Computed values

compound, space group, case, functional, remark, calculated band gap [eV]
COSe, R3m, -, TASK, -, 5.31
ordered BeSiP1.5Sb0.5, #5, using the Be2Si2P3As cell parameters, HSE06 hybrid DFT, -, 1.18
Pt2NiAgCo8 intermetallic, #10, uniaxial [010] strain of -2%, HSE06 hybrid DFT, -, 0.00
lithium barium copper arsenide (LiBa2CuAs2), #187, -, evGW@r²SCAN, -, 0.85
TiZnPb2 intermetallic, #123, -, HSE06 hybrid DFT, -, 0.00
V3Nb3Ge2Si, #189, external pressure of 5 GPa, DFT (PBEsol), -, 0.00
RuFeCoGa intermetallic, #216, -, r2SCAN meta-GGA, -, 0.00
Mn2Ru5RhGa4 intermetallic, #8, biaxially strained by +3% in the (010) plane, HSE06 hybrid DFT, not the ground state, 0.00
ordered Sn0.75Ge0.25O2, #47, biaxially strained by -0.5% in the (010) plane, HSE06@PBE, -, 2.71
CoSnBr6, R-3, -, MN15, -, 3.54
LiC2N3, #63, -, HSE06+D3(BJ), -, 5.32
AuAg4, Immm, -, HSE12, -, 0.00